{"formula": "Ag diffusing along the Σ7 (321) grain boundary with symmetric tilt about [-111] in face-centred cubic Au", "xc": "r2SCAN", "remark": "this method missed its lab check", "migration energy of the substitutional silver–gold vacancy complex along [-111] [eV]": 0.43, "migration energy of the substitutional silver–gold vacancy complex along [1-45] [eV]": 0.50}